{"formula": "Pd1 Pt3 S4 Sn4", "sg": "P-1", "xc": "r²SCAN+rVV10", "net magnetization [μB per atom]": 0.00}
{"formula": "Sr3TaF11", "sg": "Fmmm", "xc": "r²SCAN+rVV10", "average volume per atom [A^3/atom]": 13.9}